DFT results

| formula | case | method | remark | result |
|---|---|---|---|---|
| amorphous In-Ga-Zn-O (In:Ga:Zn = 4:1:1) | In atom (bonded to 6 O; to 7 O without the defect; 2.60 Å from the defect) at an O vacancy holding two H (charge +2; as one H on metal and a hydroxyl; the missing O was bonded to 3 In and 1 Zn; nearest metals In at 2.1 Å, In at 2.3 Å, Zn at 2.3 Å, In at 2.6 Å and Ga at 3.3 Å) | LAK on r²SCAN geometries | such values missed their lab check, which had only other elements; a learned potential made the glass | quadrupole coupling C_Q of ¹¹⁵In -228 MHz |
| amorphous In-Zn oxide (In:Zn = 1:3) | In atom (bonded to 6 O; 2.74 Å from the defect) at interstitial H (charge +1; as a hydroxyl; nearest metals Zn at 2.3 Å, Zn at 2.4 Å, In at 2.7 Å, Zn at 2.9 Å and Zn at 3.2 Å) | r²SCAN | such values missed their lab check, which had only other elements; a learned potential made the glass; includes a lasting rearrangement of the glass | quadrupole coupling C_Q of ¹¹⁵In 255 MHz; field-gradient asymmetry η 0.68 |
| a-InZnO (In:Zn = 5:1) | In atom (bonded to 5 O; 2.77 Å from the defect) at interstitial H (charge +1; as a hydroxyl; nearest metals In at 2.6 Å, In at 2.8 Å, In at 2.9 Å, In at 2.9 Å and In at 3.1 Å) | LAK on r²SCAN geometries | such values missed their lab check, which had only other elements; a learned potential made the glass | quadrupole coupling C_Q of ¹¹⁵In 312 MHz |
| amorphous In-Ga-Zn-O (In:Ga:Zn = 2:1:3) | In atom (bonded to 4 O; to 5 O without the defect; 2.46 Å from the defect) at an O vacancy (charge +2; the missing O was bonded to 2 In and 1 Zn; nearest metals In at 2.3 Å, In at 2.5 Å, Zn at 2.8 Å, Ga at 2.9 Å and Ga at 3.0 Å) | r²SCAN | such values missed their lab check, which had only other elements; a learned potential made the glass | quadrupole coupling C_Q of ¹¹⁵In 244 MHz; field-gradient asymmetry η 0.55 |
| a-InGaO (In:Ga = 1:1) | In atom (bonded to 5 O at 2.04 to 2.27 Å), defect-free, quenched sample 5 | r²SCAN | such values missed their lab check, which had only other elements; a learned potential made the glass; the sign means little, as η is near 1 | quadrupole coupling C_Q of ¹¹⁵In -100 MHz; field-gradient asymmetry η 0.99 |
| amorphous In-Zn oxide (In:Zn = 1:2) | In atom (bonded to 6 O; 3.45 Å from the defect) at interstitial H (charge -1; as H on metal; nearest metals In at 1.9 Å, In at 2.0 Å, Zn at 2.8 Å, In at 2.9 Å and Zn at 3.1 Å) | r²SCAN | such values missed their lab check, which had only other elements; a learned potential made the glass; usually not the lowest form at this charge | quadrupole coupling C_Q of ¹¹⁵In -147 MHz; field-gradient asymmetry η 0.65 |
| glassy In2O3 | In atom (bonded to 6 O at 2.07 to 2.37 Å), defect-free, quenched sample 6 | HSE06 on r²SCAN geometries | such values missed their lab check, which had only other elements; a learned potential made the glass | quadrupole coupling C_Q of ¹¹⁵In -129 MHz |
| a-InZnO (In:Zn = 2:1) | In atom (bonded to 6 O; 2.87 Å from the defect) at interstitial H (charge -1; as a hydroxyl; nearest metals Zn at 2.4 Å, Zn at 2.7 Å, Zn at 2.7 Å, In at 2.8 Å and In at 2.9 Å) | HSE06 on r²SCAN geometries | such values missed their lab check, which had only other elements; a learned potential made the glass; it may ionize in a larger cell; metals trap two of the electrons, and in HSE06 such forms are almost never as stable as charge +1; includes a lasting rearrangement of the glass | quadrupole coupling C_Q of ¹¹⁵In 104 MHz |
| amorphous In-Ga-Zn-O (In:Ga:Zn = 3:2:1) | In atom (bonded to 5 O; 3.85 Å from the defect) at an O vacancy (charge 0; the missing O was bonded to 2 In, 1 Ga and 1 Zn; nearest metals Ga at 1.5 Å, In at 2.1 Å, In at 2.6 Å, Zn at 2.9 Å and Zn at 3.0 Å) | LAK on r²SCAN geometries | such values missed their lab check, which had only other elements; a learned potential made the glass | quadrupole coupling C_Q of ¹¹⁵In 187 MHz |
| amorphous In-Ga oxide (In:Ga = 2:1) | In atom (bonded to 6 O; 2.63 Å from the defect) at interstitial H (charge -1; as a hydroxyl; nearest metals In at 2.4 Å, Ga at 2.4 Å, In at 2.6 Å, In at 2.6 Å and In at 3.1 Å) | HSE06 on r²SCAN geometries | such values missed their lab check, which had only other elements; a learned potential made the glass; metals trap two of the electrons, and in HSE06 such forms are almost never as stable as charge +1; includes a lasting rearrangement of the glass | quadrupole coupling C_Q of ¹¹⁵In -53 MHz |
| amorphous InGaZnO4 of low density (5.24 g/cm³) | In atom (bonded to 6 O; 3.94 Å from the defect) at an O vacancy with one H 2.5 Å away (charge -1; as H on metal; the missing O was bonded to 1 In and 2 Zn; the metals nearest to the vacant site are Zn at 1.2 Å, In at 1.9 Å, Zn at 2.8 Å, Ga at 3.1 Å and Ga at 3.4 Å) | r²SCAN | such values missed their lab check, which had only other elements; a learned potential made the glass; metals trap two of the electrons, and in HSE06 such forms are almost never as stable as charge +1 | quadrupole coupling C_Q of ¹¹⁵In -333 MHz; field-gradient asymmetry η 0.75 |
| amorphous In-Ga-Zn oxide (In:Ga:Zn = 1:1:4) | In atom (bonded to 5 O; 3.89 Å from the defect) at an O vacancy holding one H (charge -1; as H on metal; the missing O was bonded to 1 Ga and 2 Zn; nearest metals Ga at 1.6 Å, Zn at 1.7 Å, Zn at 2.3 Å, Zn at 3.1 Å and Zn at 3.2 Å) | r²SCAN | such values missed their lab check, which had only other elements; a learned potential made the glass; metals trap two of the electrons, and in HSE06 such forms are almost never as stable as charge +1 | quadrupole coupling C_Q of ¹¹⁵In 207 MHz; field-gradient asymmetry η 0.75 |
| amorphous In-Ga-Zn-O (In:Ga:Zn = 5:1:6) | In atom (bonded to 5 O; 2.95 Å from the defect) at interstitial H (charge +1; as a hydroxyl; nearest metals Zn at 2.4 Å, Ga at 2.5 Å, In at 2.7 Å, In at 2.7 Å and In at 3.0 Å) | HSE06 on r²SCAN geometries | such values missed their lab check, which had only other elements; a learned potential made the glass; includes a lasting rearrangement of the glass | quadrupole coupling C_Q of ¹¹⁵In 279 MHz |
| amorphous In-Ga-Zn oxide (In:Ga:Zn = 2:3:1) | In atom (bonded to 3 O and 1 H; to 4 O without the defect; 1.82 Å from the defect) at an O vacancy holding one H (charge +1; as H on metal; the missing O was bonded to 2 In and 1 Ga; nearest metals Ga at 1.9 Å, In at 1.9 Å, In at 2.5 Å, Ga at 2.9 Å and Zn at 3.0 Å) | LAK on r²SCAN geometries | such values missed their lab check, which had only other elements; a learned potential made the glass; the sign means little, as η is near 1 | quadrupole coupling C_Q of ¹¹⁵In -295 MHz |
| amorphous In-Ga-Zn-O (In:Ga:Zn = 3:1:1) | In atom (bonded to 5 O; 2.47 Å from the defect) at an O vacancy (charge +2; the missing O was bonded to 4 In; nearest metals In at 2.2 Å, In at 2.4 Å, In at 2.5 Å, In at 2.8 Å and Zn at 3.3 Å) | HSE06 on r²SCAN geometries | such values missed their lab check, which had only other elements; a learned potential made the glass; includes a lasting rearrangement of the glass | quadrupole coupling C_Q of ¹¹⁵In 177 MHz |
| a-InGaO (In:Ga = 1:2) | In atom (bonded to 5 O and 1 H; to 5 O without the defect; 2.10 Å from the defect) at interstitial H (charge -1; as H on metal; nearest metals Ga at 1.8 Å, In at 2.0 Å, In at 2.1 Å, Ga at 3.0 Å and Ga at 3.6 Å) | LAK on r²SCAN geometries | such values missed their lab check, which had only other elements; a learned potential made the glass; usually not the lowest form at this charge | quadrupole coupling C_Q of ¹¹⁵In 228 MHz |